1. 3C-SiC [F-43m, no. 216], Be_Si defect, defect charge -1, spin moment 1 μB, 1×10²⁰ defects per cm³, phonon-electron scattering not included: HSE06 (partly with r²SCAN force constants) + T-matrix and Boltzmann transport (remark: the same calculation in r2SCAN missed its lab check on dopants that give free carriers; leaves out scattering by the defect's spin or reorientation; from a small supercell, whose images affect the defect strongly) average phonon-defect scattering rate at 2 THz due to the mass difference only 0.029 ns⁻¹, average phonon-defect scattering rate at 3 THz due to the mass difference only 0.15 ns⁻¹, average phonon-defect scattering rate at 4 THz due to the mass difference only 0.48 ns⁻¹, average phonon-defect scattering rate at 6 THz due to the mass difference only 2.5 ns⁻¹, average phonon-defect scattering rate at 8 THz due to the mass difference only 9.5 ns⁻¹, average phonon-defect scattering rate at 12 THz due to the mass difference only 67 ns⁻¹
2. ZnInGaO4 [R3m, no. 160], vanadium on the gallium site, ordered structure, +2 charge state, defect concentration 1×10²⁰ cm⁻³, electron-phonon scattering neglected: r²SCAN + T-matrix and Boltzmann transport (remark: this method missed its lab check on dopants that give free carriers; the real, disordered material conducts heat much less well) average phonon-defect scattering rate at 0.5 THz due to the mass difference only 0.00041 ns⁻¹, average phonon-defect scattering rate at 1 THz due to the mass difference only 0.0063 ns⁻¹, average phonon-defect scattering rate at 1.5 THz due to the mass difference only 0.033 ns⁻¹, average phonon-defect scattering rate at 2 THz due to the mass difference only 0.098 ns⁻¹, average phonon-defect scattering rate at 3 THz due to the mass difference only 0.19 ns⁻¹, average phonon-defect scattering rate at 4 THz due to the mass difference only 0.91 ns⁻¹
3. wurtzite AlN [P63mc], V on Al's site, neutral, 2 unpaired electrons, 1e20 defects/cm³: HSE06 (partly with r²SCAN force constants) + T-matrix and Boltzmann transport (remark: the same calculation in r2SCAN missed its lab check; leaves out scattering by the defect's spin or reorientation) average phonon-defect scattering rate at 2 THz due to the mass difference only 0.10 ns⁻¹, average phonon-defect scattering rate at 3 THz due to the mass difference only 0.59 ns⁻¹, average phonon-defect scattering rate at 4 THz due to the mass difference only 2.4 ns⁻¹, average phonon-defect scattering rate at 6 THz due to the mass difference only 32 ns⁻¹, average phonon-defect scattering rate at 8 THz due to the mass difference only 46 ns⁻¹, average phonon-defect scattering rate at 12 THz due to the mass difference only 36 ns⁻¹
4. wurtzite ZnO, N_O defect, charge -1, defect conc. 1E20 cm-3, w/o free-carrier scattering: PBEsol (partly with r²SCAN force constants) + T-matrix and Boltzmann transport (remark: the same calculation in r2SCAN missed its lab check on dopants that give free carriers; the longest shear waves are probably too slow) average phonon-defect scattering rate at 0.5 THz due to the mass difference only 1.1e-05 ns⁻¹, average phonon-defect scattering rate at 1 THz due to the mass difference only 0.00016 ns⁻¹
5. diamond (C), Al_C defect, defect charge +1, spin moment 2 μB, concentration 1·10²⁰ cm⁻³, neglecting scattering by free electrons and holes: r²SCAN + T-matrix and Boltzmann transport (remark: this method missed its lab check on dopants that give free carriers; leaves out scattering by the defect's spin or reorientation; rough, as its spin state depends on the k-points; sensitive to a small gap between the defect's levels) average phonon-defect scattering rate at 4 THz due to the mass difference only 0.071 ns⁻¹, average phonon-defect scattering rate at 6 THz due to the mass difference only 0.42 ns⁻¹, average phonon-defect scattering rate at 8 THz due to the mass difference only 1.6 ns⁻¹, average phonon-defect scattering rate at 12 THz due to the mass difference only 18 ns⁻¹, average phonon-defect scattering rate at 16 THz due to the mass difference only 95 ns⁻¹, average phonon-defect scattering rate at 24 THz due to the mass difference only 56 ns⁻¹
6. β-Si3N4, Sb_Si defect, 1×10²⁰ cm⁻³ defects in the -1 charge state, Sb displaced on relaxation into an interstitial–vacancy-like pair, without phonon–carrier scattering: PBEsol (partly with r²SCAN force constants) + T-matrix and Boltzmann transport (remark: the same calculation in r2SCAN missed its lab check on dopants that give free carriers; this method makes the pure crystal's conductivity far too high) average phonon-defect scattering rate at 2 THz due to the mass difference only 2.4 ns⁻¹, average phonon-defect scattering rate at 3 THz due to the mass difference only 22 ns⁻¹, average phonon-defect scattering rate at 4 THz due to the mass difference only 95 ns⁻¹, average phonon-defect scattering rate at 6 THz due to the mass difference only 160 ns⁻¹, average phonon-defect scattering rate at 8 THz due to the mass difference only 80 ns⁻¹, average phonon-defect scattering rate at 12 THz due to the mass difference only 62 ns⁻¹